Q: What does ωB97M-V//ωB97X-D3(BJ) give for gaseous NiCl2(OMe2) (name: dichloro(dimethyl ether)nickel) (remark: not checked against measurements; a ground state's spin is unsure; spin-contaminated)?
A: The adiabatic ionization energy (AIE) is 9.79 eV.

Task: estimate the B2GP-PLYP-D3(BJ)//ωB97X-D3(BJ) result for gaseous Mo(NtBu)Br2 (name: dibromo(tert-butylimido)molybdenum) (remark: not checked against measurements).
Answer: adiabatic ionization energy (AIE) 7.54 eV and vertical EA 1.53 eV

Task: estimate the PBE0-D3(BJ)//ωB97X-D3(BJ) result for gaseous GeBr2I2 (name: dibromodiiodogermane) (remark: not checked against measurements).
Answer: adiabatic ionization energy (AIE) 9.24 eV and electron affinity (adiabatic) 2.59 eV

Task: estimate the ωB97M-V//ωB97X-D3(BJ) result for gaseous BCl3(AsH3) (name: (arsine)trichloroboron) (remark: not checked against measurements; DFT may falsely share the charge between the ion's pieces).
Answer: AIE (cation is a loosely bound fragment complex) 9.10 eV

Q: What does CCSD(T)//ωB97X-D3(BJ) give for gaseous MnI3 (name: manganese triiodide) (remark: not checked against measurements)?
A: The adiabatic IE with rearrangement upon ionization is 8.42 eV and the electron affinity (adiabatic) is 4.62 eV.

Q: What does ωB97M-V//ωB97X-D3(BJ) give for gaseous RuO2I2 (name: diiododioxoruthenium) (remark: not checked against measurements)?
A: The adiabatic IE with rearrangement upon ionization is 9.30 eV and the electron affinity (adiabatic) is 3.46 eV.

Q: What does ωB97M-V//ωB97X-D3(BJ) give for gaseous Zn(CH2Ph)Cl (name: (benzyl)chlorozinc) (remark: not checked against measurements)?
A: The adiabatic ionization energy (AIE) is 8.17 eV, the electron affinity (adiabatic) is 0.53 eV and the VDE of the anion is 1.60 eV.

Task: estimate the PBE0-D3(BJ)//ωB97X-D3(BJ) result for gaseous ReO3Me (name: methyltrioxorhenium) (remark: not checked against measurements).
Answer: adiabatic IE with rearrangement upon ionization 10.26 eV, vertical EA 1.01 eV, electron affinity (adiabatic) 1.33 eV and VDE of the anion 1.85 eV

Q: What does PBE0-D3(BJ)//ωB97X-D3(BJ) give for gaseous RuH2(CO) (name: carbonyldihydridoruthenium) (remark: not checked against measurements; a ground state's spin is unsure)?
A: The adiabatic IE with rearrangement upon ionization is 8.11 eV.

Task: estimate the PBE0-D3(BJ)//ωB97X-D3(BJ) result for gaseous ZnMeBr (name: bromo(methyl)zinc) (remark: not checked against measurements).
Answer: adiabatic ionization energy (AIE) 10.02 eV, electron affinity (adiabatic) 0.30 eV and VDE of the anion 1.34 eV

Q: What does ωB97M-V//ωB97X-D3(BJ) give for gaseous GeCl2(acac) (name: (acetylacetonato)dichlorogermanium) (remark: not checked against measurements)?
A: The adiabatic ionization energy (AIE) is 5.95 eV.

Task: estimate the ωB97M-V//ωB97X-D3(BJ) result for gaseous SnCl(OH2) (name: aquachlorotin) (remark: not checked against measurements).
Answer: adiabatic ionization energy (AIE) 6.28 eV

Task: estimate the ωB97M-V//ωB97X-D3(BJ) result for gaseous CF3CF2CFCF (remark: not checked against measurements).
Answer: adiabatic IE with rearrangement upon ionization 7.40 eV

Task: estimate the B2GP-PLYP-D3(BJ)//ωB97X-D3(BJ) result for gaseous FeCp (name: (cyclopentadienyl)iron) (remark: this method's mean absolute error is over its lab check's limit; a ground state's spin is unsure).
Answer: adiabatic ionization energy (AIE) 6.67 eV

Task: estimate the CCSD(T)//ωB97X-D3(BJ) result for gaseous IrOCl4 (name: tetrachlorooxoiridium) (remark: not checked against measurements).
Answer: adiabatic IE with rearrangement upon ionization 10.09 eV, vertical EA 4.09 eV and electron affinity (adiabatic) 4.59 eV

Task: estimate the B2GP-PLYP-D3(BJ)//ωB97X-D3(BJ) result for gaseous LaCl2 (name: lanthanum dichloride) (remark: not checked against measurements).
Answer: adiabatic ionization energy (AIE) 5.96 eV, vertical EA 1.20 eV, electron affinity (adiabatic) 1.27 eV and VDE of the anion 1.33 eV

Q: What does ωB97M-V//ωB97X-D3(BJ) give for gaseous InCl(NHtBu) (name: (tert-butylamido)chloroindium) (remark: not checked against measurements)?
A: The adiabatic ionization energy (AIE) is 6.93 eV.

Task: estimate the r²SCAN-D4//ωB97X-D3(BJ) result for gaseous GaH3(SMe2) (name: (dimethyl sulfide)trihydridogallium) (remark: not checked against measurements; DFT may falsely share the charge between the ion's pieces).
Answer: AIE (cation is a loosely bound fragment complex) 8.43 eV

Q: What does B2GP-PLYP-D3(BJ)//ωB97X-D3(BJ) give for gaseous GaCl(OiPr) (name: chloro(isopropoxo)gallium) (remark: not checked against measurements; the ion is at best metastable)?
A: The adiabatic ionization energy (AIE) is 7.41 eV.

Task: estimate the ωB97M-V//ωB97X-D3(BJ) result for gaseous NbF5(OH2) (name: aquapentafluoroniobium) (remark: not checked against measurements).
Answer: adiabatic IE with rearrangement upon ionization 11.71 eV, vertical EA 0.70 eV, electron affinity (adiabatic) 1.67 eV and VDE of the anion 2.64 eV

Task: estimate the B2GP-PLYP-D3(BJ)//ωB97X-D3(BJ) result for gaseous ScH2 (name: scandium dihydride) (remark: not checked against measurements; a ground state's spin is unsure).
Answer: adiabatic ionization energy (AIE) 6.74 eV

Q: What does PBE0-D3(BJ)//ωB97X-D3(BJ) give for gaseous tBuCl (name: tert-butyl chloride) (remark: the ion is at best metastable)?
A: The adiabatic ionization energy (AIE) is 10.13 eV.

Q: What does B2GP-PLYP-D3(BJ)//ωB97X-D3(BJ) give for gaseous RuBr3 (name: ruthenium tribromide) (remark: not checked against measurements; a ground state's spin is unsure)?
A: The adiabatic ionization energy (AIE) is 8.83 eV.

Q: What does CCSD(T)//ωB97X-D3(BJ) give for gaseous Cu(NMe2) (name: (dimethylamido)copper) (remark: not checked against measurements; a structure keeps a stray imaginary mode)?
A: The adiabatic ionization energy (AIE) is 6.81 eV.

Task: estimate the ωB97M-V//ωB97X-D3(BJ) result for gaseous CH3CHSCH2CH3 (remark: not checked against measurements).
Answer: adiabatic ionization energy (AIE) 6.29 eV

Q: What does ωB97M-V//ωB97X-D3(BJ) give for gaseous GeFBr (name: bromofluorogermylene) (remark: not checked against measurements)?
A: The adiabatic ionization energy (AIE) is 10.36 eV, the vertical EA is 0.96 eV, the electron affinity (adiabatic) is 1.21 eV and the VDE of the anion is 1.41 eV.

Task: estimate the PBE0-D3(BJ)//ωB97X-D3(BJ) result for gaseous CoCl2(AsH3) (name: (arsine)dichlorocobalt) (remark: not checked against measurements; a ground state's spin is unsure).
Answer: adiabatic ionization energy (AIE) 9.01 eV

Q: What does ωB97M-V//ωB97X-D3(BJ) give for gaseous nBuOH (name: 1-butanol) (remark: not checked against measurements)?
A: The adiabatic IE with rearrangement upon ionization is 9.41 eV.

Task: estimate the PBE0-D3(BJ)//ωB97X-D3(BJ) result for gaseous TiFCl3 (name: trichlorofluorotitanium) (remark: not checked against measurements).
Answer: adiabatic ionization energy (AIE) 11.29 eV, vertical EA 2.05 eV, electron affinity (adiabatic) 2.65 eV and VDE of the anion 3.18 eV

Task: estimate the ωB97M-V//ωB97X-D3(BJ) result for gaseous Sn(NHMe)3 (name: tris(methylamido)tin) (remark: not checked against measurements).
Answer: adiabatic ionization energy (AIE) 6.28 eV

Q: What does ωB97M-V//ωB97X-D3(BJ) give for gaseous SiMe(tBu) (name: (tert-butyl)(methyl)silicon) (remark: not checked against measurements)?
A: The adiabatic ionization energy (AIE) is 7.41 eV.

Q: What does r²SCAN-D4//ωB97X-D3(BJ) give for gaseous Mo(MeCp)(CO)2 (name: dicarbonyl(methylcyclopentadienyl)molybdenum) (remark: a ground state's spin is unsure)?
A: The adiabatic ionization energy (AIE) is 6.90 eV.